Calculated properties

According to DFT-r2SCAN, orthorhombic ScAlB3 [Cmcm] has an elongation of the equilibrium shape of 1, a flatness of the equilibrium shape of 1.1, a share of the equilibrium shape on its main form of face of 53 %, a mean surface energy of the equilibrium shape of 2.175 J/m², a formation energy of a 5 nm particle of -0.421 eV per atom and a sphericity of the equilibrium shape of 0.93.

According to r2SCAN+rVV10, MgGe64 [P-43m] has an elongation of the equilibrium shape of 1, a flatness of the equilibrium shape of 1, a mean surface energy of the equilibrium shape of 1.124 J/m², a formation energy of a 5 nm particle of 0.230 eV per atom and a sphericity of the equilibrium shape of 0.98.

According to r2SCAN+rVV10, tetragonal Ag2CdSnS4 [I-42m] has an elongation of the equilibrium shape of 1, a flatness of the equilibrium shape of 1.41, a share of the equilibrium shape on its main form of face of 29 %, a mean surface energy of the equilibrium shape of 0.55 J/m², a formation energy of a 5 nm particle of -0.326 eV per atom and a sphericity of the equilibrium shape of 0.93.

According to DFT-r2SCAN, tetragonal ordered ScIn0.75Ga0.25 [P4/mmm] has an elongation of the equilibrium shape of 1.18, a flatness of the equilibrium shape of 1, a mean surface energy of the equilibrium shape of 1.13 J/m², a formation energy of a 5 nm particle of -0.374 eV per atom and a sphericity of the equilibrium shape of 0.91.

According to DFT-r2SCAN, orthorhombic ScPtGa [Pnma] has an elongation of the equilibrium shape of 1.01, a flatness of the equilibrium shape of 1.21, a share of the equilibrium shape on its main form of face of 20 %, a mean surface energy of the equilibrium shape of 1.499 J/m², a formation energy of a 5 nm particle of -0.949 eV per atom and a sphericity of the equilibrium shape of 0.95.

According to r2SCAN+rVV10, rhombohedral Tb5Se4 [R-3m] has an elongation of the equilibrium shape of 1.11, a flatness of the equilibrium shape of 1, a mean surface energy of the equilibrium shape of 0.75 J/m², a formation energy of a 5 nm particle of -1.651 eV per atom and a sphericity of the equilibrium shape of 0.83.

According to r2SCAN+rVV10, BeTe [F-43m] has an elongation of the equilibrium shape of 1, a flatness of the equilibrium shape of 1, a mean surface energy of the equilibrium shape of 0.589 J/m², a formation energy of a 5 nm particle of -0.352 eV per atom and a sphericity of the equilibrium shape of 0.90.

At the r2SCAN+U level, rhombohedral La2ZnNiO6 [R-3] shows an elongation of the equilibrium shape of 1, a flatness of the equilibrium shape of 1.02, a share of the equilibrium shape on its main form of face of 44 %, a mean surface energy of the equilibrium shape of 1.31 J/m², a formation energy of a 5 nm particle of -2.430 eV per atom and a sphericity of the equilibrium shape of 0.93.

At the DFT-r2SCAN level, tetragonal ordered Hf0.5Zr0.5 [P4/mmm] shows an elongation of the equilibrium shape of 1.01, a flatness of the equilibrium shape of 1, a mean surface energy of the equilibrium shape of 1.70 J/m², a formation energy of a 5 nm particle of 0.384 eV per atom, a sphericity of the equilibrium shape of 0.96 and a share of the equilibrium shape on {001} of 13.4 %.

At the r2SCAN+U+rVV10 level, monoclinic RbKMnCl4 [P2_1/m] shows an elongation of the equilibrium shape of 1.278, a flatness of the equilibrium shape of 1.01, a share of the equilibrium shape on its main form of face of 35 %, a mean surface energy of the equilibrium shape of 0.18 J/m², a formation energy of a 5 nm particle of -1.929 eV per atom and a sphericity of the equilibrium shape of 0.88.

At the DFT-r2SCAN level, NaZn2F6 [P-31m] shows an elongation of the equilibrium shape of 1, a flatness of the equilibrium shape of 1.31, a mean surface energy of the equilibrium shape of 0.34 J/m², a formation energy of a 5 nm particle of -2.353 eV per atom, a sphericity of the equilibrium shape of 0.89 and a share of the equilibrium shape on {0001} of 5.7 %.

According to r2SCAN+rVV10, rhombohedral Ba4PtO6 [R-3c] has an elongation of the equilibrium shape of 1.3, a flatness of the equilibrium shape of 1, a share of the equilibrium shape on its main form of face of 47 %, a mean surface energy of the equilibrium shape of 0.99 J/m², a formation energy of a 5 nm particle of -2.300 eV per atom and a sphericity of the equilibrium shape of 0.93.